Calculated properties

formula; space group; method; result
tungsten diboride; R-3m, no. 166; PBEsol; "C33 931.6 GPa; C44 294.0 GPa; νH 0.195; longitudinal wave speed cL in a polycrystal 7.391 km/s; polycrystalline shear wave velocity 4.550 km/s; θD from elastic constants 706.8 K"
RbCaSbBr6; P312, no. 149; HISS+SOC; "C33 9.91 GPa; C44 4.74 GPa; νH 0.325; longitudinal wave speed cL in a polycrystal 2.238 km/s; polycrystalline shear wave velocity 1.139 km/s; θD from elastic constants 111.2 K"
TlPbGaBr6; P3, no. 143; PBEsol; "C33 5.53 GPa; C44 5.00 GPa; νH 0.218; longitudinal wave speed cL in a polycrystal 1.630 km/s; polycrystalline shear wave velocity 0.979 km/s; θD from elastic constants 101.4 K"
BaSc2As2; I4/mmm, no. 139; HSE06; "C33 72.80 GPa; C44 15.11 GPa; νH 0.279; longitudinal wave speed cL in a polycrystal 3.991 km/s; polycrystalline shear wave velocity 2.208 km/s; θD from elastic constants 244.1 K"
PbGeSi4; P3m1; HSE06; "C33 159.5 GPa; C44 43.47 GPa; νH 0.242; longitudinal wave speed cL in a polycrystal 5.343 km/s; polycrystalline shear wave velocity 3.117 km/s; θD from elastic constants 360.2 K"
Al2SbBi; I-42d; r²SCAN; "C33 77.14 GPa; C44 37.56 GPa; νH 0.255; longitudinal wave speed cL in a polycrystal 4.148 km/s; polycrystalline shear wave velocity 2.379 km/s; θD from elastic constants 251.0 K"
Hf5Co; P4/mmm, no. 123; HSE06; "C33 153.7 GPa; C44 69.70 GPa; νH 0.317; longitudinal wave speed cL in a polycrystal 3.788 km/s; polycrystalline shear wave velocity 1.962 km/s; θD from elastic constants 240.1 K"
NbTi2C2N; P3m1; PBEsol; "C33 510.4 GPa; C44 216.3 GPa; direction-averaged Drude plasma frequency 5.424 eV; Drude ħω_p (ab-plane component) 5.691 eV; ħω_p,c 4.848 eV; product of resistivity and electron mean free path, averaged over directions 10.24 10⁻¹⁶ Ω m²"